compound; space group; case; functional; result
Pt4AgGe; P-1; (001) surface; RPBE; "RPBE adsorption energy of O 2.28 eV; adsorption energy of OOH calculated with the RPBE functional 4.31 eV; RPBE adsorption energy of O relative to that of OOH -2.03 eV"
Ba4Y3Pb4; P-42m; (001) surface; PBE; surface energy per unit area 0.29 J m⁻²
thorium ditelluride; P63/m; (10-10) slab; r2SCAN+rVV10; surface energy per unit area 0.36 J m⁻²
ZrO2: monoclinic ZrO2 with 2 O, 1 Si and 1 H added, and 1 Zr removed, in charge state −1, structure e9d1ff; -; -; PBEsol; energy relative to the starting structure 0.16 eV